Computed values

According to DFT-r2SCAN, Ti4Pt2In5 in P2/m has a ⟨V_Bader⟩(Ti) of 11.8 Å3, a ⟨V_Bader⟩(Pt) of 22.3 Å3 and a ⟨V_Bader⟩(In) of 23.7 Å3.